DFT results

ordered Ta5Te0.5Se1.5 (P4mm) / r2SCAN+rVV10 / permittivity at 633 nm (ε1) 1.9 / permittivity at 633 nm (ε2) 20
Sc5Pd6Ag (Immm) / r²SCAN / permittivity at 633 nm (ε1) -3.8 / permittivity at 633 nm (ε2) 5.9
La2RuAg (Fm-3m) / r²SCAN / permittivity at 633 nm (ε1) -0.74 / permittivity at 633 nm (ε2) 22
BaAuInGe2 (I4mm) / r²SCAN / permittivity at 633 nm (ε1) -1.1 / permittivity at 633 nm (ε2) 10
Ba2Sr3Si7 (P-62m) / r²SCAN / permittivity at 633 nm (ε1) 10 / permittivity at 633 nm (ε2) 8.3
Mg3Pt7 (C2/m) / r²SCAN / permittivity at 633 nm (ε1) -6.7 / permittivity at 633 nm (ε2) 21
BaCaPt2 (P-6m2) / r²SCAN / permittivity at 633 nm (ε1) 1.8 / permittivity at 633 nm (ε2) 5.7
BaRhGe (P4/nmm) / r2SCAN+rVV10 / permittivity at 633 nm (ε1) -0.86 / permittivity at 633 nm (ε2) 9.7
VFe4Co (P4/mmm) / r²SCAN / permittivity at 633 nm (ε1) 3.1 / permittivity at 633 nm (ε2) 23
V2CrFe (P4/mmm) / r²SCAN / permittivity at 633 nm (ε1) 9.7 / permittivity at 633 nm (ε2) 26
Pd5ZnP (P4/mmm) / r²SCAN / permittivity at 633 nm (ε1) -4.0 / permittivity at 633 nm (ε2) 25
Au6GaSn (R-3) / r²SCAN / permittivity at 633 nm (ε1) -14 / permittivity at 633 nm (ε2) 23
La5NiIn2 (Pbam) / r²SCAN / permittivity at 633 nm (ε1) -2.2 / permittivity at 633 nm (ε2) 18
Ta2Nb3Ru (Cmmm) / r²SCAN / permittivity at 633 nm (ε1) -5.1 / permittivity at 633 nm (ε2) 30
Th7Rh3 (P6_3mc) / r²SCAN / permittivity at 633 nm (ε1) -16 / permittivity at 633 nm (ε2) 24
Co2NbSn (Fm-3m) / r²SCAN / permittivity at 633 nm (ε1) 40 / permittivity at 633 nm (ε2) 19
Hf3ZrBN3 (Pm-3m) / r²SCAN / permittivity at 633 nm (ε1) -4.4 / permittivity at 633 nm (ε2) 12
Ni2In2Ga (Immm) / r²SCAN / permittivity at 633 nm (ε1) -0.64 / permittivity at 633 nm (ε2) 15
CaScZnGa (F-43m) / r²SCAN / permittivity at 633 nm (ε1) 0.28 / permittivity at 633 nm (ε2) 20
LaZrCu (Cmcm) / r²SCAN / permittivity at 633 nm (ε1) -0.64 / permittivity at 633 nm (ε2) 22
CuGa4 (Cmmm) / r²SCAN / permittivity at 633 nm (ε1) -26 / permittivity at 633 nm (ε2) 33
5H-CaAlSi (P-6m2) / r²SCAN / permittivity at 633 nm (ε1) 5.4 / permittivity at 633 nm (ε2) 9.6
Li2NiPdH6 (Fm-3m) / r²SCAN / permittivity at 633 nm (ε1) -0.67 / permittivity at 633 nm (ε2) 14
Ca2NiPt4Ge3 (P-4m2) / r²SCAN / permittivity at 633 nm (ε1) -8.8 / permittivity at 633 nm (ε2) 16
CaNiSi2 (R-3m) / r²SCAN / permittivity at 633 nm (ε1) 0.52 / permittivity at 633 nm (ε2) 11
Cu2PdTe6 (P-31m) / r2SCAN+rVV10 / permittivity at 633 nm (ε1) -25 / permittivity at 633 nm (ε2) 15
Hf2Pd3Cu4 (C2/m) / r²SCAN / permittivity at 633 nm (ε1) 7.5 / permittivity at 633 nm (ε2) 18
VGeSb (P4/nmm) / r²SCAN / permittivity at 633 nm (ε1) 25 / permittivity at 633 nm (ε2) 24
manganese aluminum (Pnma) / r²SCAN / permittivity at 633 nm (ε1) -0.36 / permittivity at 633 nm (ε2) 17
Ac2Pd2Au (Cmmm) / r²SCAN / permittivity at 633 nm (ε1) -1.8 / permittivity at 633 nm (ε2) 12
Ni5RuPt4 (P4/mmm) / r²SCAN / permittivity at 633 nm (ε1) -22 / permittivity at 633 nm (ε2) 26
La3YIn (Cmcm) / r²SCAN / permittivity at 633 nm (ε1) -11 / permittivity at 633 nm (ε2) 24